Computed values

Q: What does HSE06@PBE give for InGa3S4 in P3m1 ((0001)-plane biaxial strain: +1%)?
A: The calculated minimum direct band gap is 1.977 eV.

Task: estimate the HSE06@PBE result for Ga6P5As in P-4m2 (+0.5% uniaxial strain along [100]).
Answer: calculated minimum direct band gap 2.130 eV